Computed values

PET-OMat-S (machine-learned potential) gives hexagonal Ga2TaNbN4 (P-6m2, No. 187) a formation energy from the elements of -0.5 eV/atom.

r²SCAN gives monoclinic MgSnO2 (P2_1/m, No. 11) (shear strain of +3.6% between the [001] and [010] directions) a calculated lowest direct bandgap of 2.578 eV.

PBEsol predicts that tetragonal SnSi3 (P-4m2, No. 115) has a volumetric mass density of 3.624 g/cm^3, an average nearest-neighbour interatomic distance of 2.434 Å, a lattice constant a of 4.026 Å, a lattice parameter c of 5.737 Å and an average Sn-site bond length (4 nearest neighbors) of 2.556 Å.

HSE06@PBE gives orthorhombic AgInClBr (Amm2, No. 38) (-0.5% [100] uniaxial strain) a calculated band gap of 1.8 eV.

BLYP predicts that trigonal MgAl2CGe (P3m1, No. 156) (under 4.5 GPa pressure) has an electronic density of states near the Fermi level (within about 0.2 eV) of 0.150 states/eV per atom.

r²SCAN gives trigonal In5GaP6 (P31m, No. 157) a formation energy from the elements of -0.4 eV/atom.

HSE06 predicts that an isolated sheet of CdO (cadmium oxide) (at the lattice parameters of SnO) has an ionisation energy of 6.2 eV.

PET-OMAD-S (machine-learned potential) gives cubic YHg (Pm-3m, No. 221) (remark: without LO-TO splitting) a highest-frequency Γ mode without LO–TO splitting of 100 cm^-1.

PET-MAD-S 1.6 (machine-learned potential) predicts that monoclinic Mg5AgAuZn5 (Pm, No. 6) ((010) in-plane biaxial strain of -1.5%) has an atomic volume of 18 Å3/atom.

PET-MAD-S 1.6 (machine-learned potential) predicts that monoclinic In3BP2As2 (Cm, No. 8) (remark: without LO-TO splitting) has a highest-frequency Γ mode without LO–TO splitting of 658 cm^-1.

MACE-MPA-0 (machine-learned potential) predicts that tetragonal KNa3In2Al2 (P-4m2, No. 115) has an atomic volume of 25 Å3/atom.

PBE predicts that tetragonal Mn3Co3Sn2 (P-4m2, No. 115) has a net magnetic moment μ of 1.5 μB/atom.

r²SCAN gives cubic Au2NiAg (F-43m, No. 216) a formation energy from the elements of 0.2 eV/atom.

HSE03 gives orthorhombic CdCo2O4 (cadmium cobaltite) (Pmmn, No. 59) a calculated band gap of 3.1 eV.

SCAN predicts that tetragonal LaB5C (P4mm, No. 99) has a calculated band gap of 0.0 eV.

PBE+D3(BJ) gives an isolated sheet of Sb4S3Te3 (remark: doubtful) an ionisation energy of 5.9 eV.